{"compound": "monoclinic hafnium oxide", "system": "complex formed by substitutional Ti on the Hf site and an interstitial Li atom (Ti(Hf)–Li(i)), net spin 1 μB at charge 0 and 2 μB at charge -1", "method": "HISS", "remark": "such barriers missed their lab check, and real ones can be far lower", "activation barrier for capture of an electron at charge 0, Marcus model [eV]": 0.00}
{"compound": "sinoite (disilicon dinitride oxide)", "system": "antisite O on the N sublattice (O(N)), net spin 0 μB at charge -1 and 1 μB at charge -2, in a metastable form at charge -1", "method": "HISS", "remark": "one charge is never the lowest (negative U); from an extrapolated curve; such barriers missed their lab check, and real ones can be far lower", "activation barrier for capture of an electron at charge -1, Marcus model [eV]": 0.20, "hole capture barrier from Marcus theory (initial charge state -2) [eV]": 2.46}
{"compound": "zircon-type hafnium silicate", "system": "substitutional Sb on the Hf site (Sb(Hf)), net spin 0 μB at charge +1 and 1 μB at charge 0", "method": "HSE", "remark": "one charge is never the lowest (negative U); such barriers missed their lab check, and real ones can be far lower", "activation barrier for capture of an electron at charge +1, Marcus model [eV]": 1.29, "classical barrier for hole capture at charge state 0 (configuration-coordinate diagram) [eV]": 0.98, "hole capture barrier from Marcus theory (initial charge state 0) [eV]": 0.70}
{"compound": "zinc-blende GaSb", "space_group": "F-43m", "system": "vacancy of Sb, net spin 1 μB at charge 0 and 0 μB at charge -1", "method": "HISS", "remark": "one charge is never the lowest (negative U); the same atoms are lower as another defect; one vibration describes it poorly; from an extrapolated curve; such barriers missed their lab check, and real ones can be far lower", "activation barrier for capture of an electron at charge 0, Marcus model [eV]": 0.00, "classical barrier for hole capture at charge state -1 (configuration-coordinate diagram) [eV]": 0.00, "hole capture barrier from Marcus theory (initial charge state -1) [eV]": 0.00}
{"compound": "anatase (titanium dioxide)", "system": "substitutional Zn on the Ti site (Zn(Ti)), net spin 2 μB at charge +2 and 1 μB at charge +1", "method": "HSE", "remark": "the same atoms are lower as another defect; the carrier changes its orbital on the way; the host also self-traps holes; such barriers missed their lab check, and real ones can be far lower", "hole capture barrier from Marcus theory (initial charge state +1) [eV]": 0.06}
{"compound": "rock-salt magnesium oxide", "system": "substitutional Re on the Mg site (Re(Mg)), net spin 3 μB at charge +2 and 2 μB at charge +1", "method": "HSE", "remark": "such barriers missed their lab check, and real ones can be far lower", "activation barrier for capture of an electron at charge +2, Marcus model [eV]": 0.59, "classical barrier for hole capture at charge state +1 (configuration-coordinate diagram) [eV]": 1.28, "hole capture barrier from Marcus theory (initial charge state +1) [eV]": 1.21}
{"compound": "hexagonal La2O3", "space_group": "P-3m1", "system": "C on La's site, net spin 1 μB at charge -2 and 2 μB at charge -3, in a metastable form at charge -2", "method": "HSE", "remark": "one charge is never the lowest (negative U); the same atoms are lower as another defect; other motions may carry the capture; the carrier changes its orbital on the way; one vibration describes it poorly; such barriers missed their lab check, and real ones can be far lower", "activation barrier for capture of an electron at charge -2, Marcus model [eV]": 0.05}
{"compound": "tetragonal SrTiO3", "space_group": "I4/mcm", "system": "vacancy of Ti, net spin 1 μB at charge -1 and 0 μB at charge -2, in a metastable form at charge -2", "method": "r²SCAN", "remark": "one charge is never the lowest (negative U); depends on the cell's size; may include a distortion of the host itself; from an extrapolated curve; such barriers missed their lab check, and real ones can be far lower", "activation barrier for capture of an electron at charge -1, Marcus model [eV]": 0.00, "classical barrier for hole capture at charge state -2 (configuration-coordinate diagram) [eV]": 0.00, "hole capture barrier from Marcus theory (initial charge state -2) [eV]": 0.01}
{"compound": "zinc-blende gallium phosphide", "space_group": "#216", "system": "P vacancy (V(P)), net spin 1 μB at charge 0 and 0 μB at charge -1", "method": "HSE", "remark": "one charge is never the lowest (negative U); such barriers missed their lab check, and real ones can be far lower", "activation barrier for capture of an electron at charge 0, Marcus model [eV]": 0.26, "hole capture barrier from Marcus theory (initial charge state -1) [eV]": 0.11}
{"compound": "zinc-blende cadmium telluride", "space_group": "#216", "system": "substitutional Ag on the Cd site (Ag(Cd)), net spin 1 μB at charge 0 and 0 μB at charge -1", "method": "HSE", "remark": "such barriers missed their lab check, and real ones can be far lower", "hole capture barrier from Marcus theory (initial charge state -1) [eV]": 0.02}
{"compound": "zinc-blende gallium arsenide", "space_group": "#216", "system": "complex formed by antisite As on the Ga sublattice and a Ga vacancy (As(Ga)–V(Ga)), net spin 2 μB at charge +1 and 1 μB at charge 0", "method": "DD-r2SCAN", "remark": "the same atoms are lower as another defect; the spin is unsure; the carrier changes its orbital on the way; from an extrapolated curve; such barriers missed their lab check, and real ones can be far lower", "activation barrier for capture of an electron at charge +1, Marcus model [eV]": 2.24, "classical barrier for hole capture at charge state 0 (configuration-coordinate diagram) [eV]": 0.00, "hole capture barrier from Marcus theory (initial charge state 0) [eV]": 0.00}
{"compound": "cubic indium phosphide", "space_group": "#216", "system": "substitutional Os on the In site (Os(In)), net spin 0 μB at charge +1 and 1 μB at charge 0", "method": "HSE", "remark": "such barriers missed their lab check, and real ones can be far lower", "activation barrier for capture of an electron at charge +1, Marcus model [eV]": 0.04, "classical barrier for hole capture at charge state 0 (configuration-coordinate diagram) [eV]": 1.13, "hole capture barrier from Marcus theory (initial charge state 0) [eV]": 0.97}
{"compound": "rutile SnO2", "space_group": "P42/mnm", "system": "Cu on Sn's site, net spin 4 μB at charge +1 and 3 μB at charge 0, in a metastable form at charge 0", "method": "DD-r2SCAN", "remark": "the spin is unsure; such barriers missed their lab check, and real ones can be far lower", "activation barrier for capture of an electron at charge +1, Marcus model [eV]": 0.69, "classical barrier for hole capture at charge state 0 (configuration-coordinate diagram) [eV]": 0.00, "hole capture barrier from Marcus theory (initial charge state 0) [eV]": 0.00}
{"compound": "diamond cubic silicon", "space_group": "#227", "system": "complex formed by a substitutional Ga atom and a substitutional Sn atom (Ga(Si)–Sn(Si)), net spin 1 μB at charge 0 and 0 μB at charge -1", "method": "HISS", "remark": "the pair isn't bound at some charges; such barriers missed their lab check, and real ones can be far lower", "activation barrier for capture of an electron at charge 0, Marcus model [eV]": 1.26, "hole capture barrier from Marcus theory (initial charge state -1) [eV]": 0.03}
{"compound": "monoclinic zirconia", "system": "substitutional Cd on the Zr site (Cd(Zr)), net spin 1 μB at charge -1 and 0 μB at charge -2", "method": "HSE", "remark": "one charge is never the lowest (negative U); the carrier changes its orbital on the way; the host also self-traps holes; such barriers missed their lab check, and real ones can be far lower", "hole capture barrier from Marcus theory (initial charge state -2) [eV]": 0.00}
{"compound": "alpha-quartz silica", "system": "complex formed by substitutional Zr on the Si site and an O self-interstitial (Zr(Si)–O(i)), net spin 1 μB at charge -1 and 0 μB at charge -2, in a metastable form at charge -2", "method": "r²SCAN", "remark": "other motions may carry the capture; the carrier changes its orbital on the way; one vibration describes it poorly; such barriers missed their lab check, and real ones can be far lower", "hole capture barrier from Marcus theory (initial charge state -2) [eV]": 0.34}